compound & symmetry & method & formation energy [eV per atom] \\
\hline
AuHf2 & I4/mmm & LDA & -0.47 \\
InSn3 & I4/mmm & PBE+D3(BJ) & 0.00 \\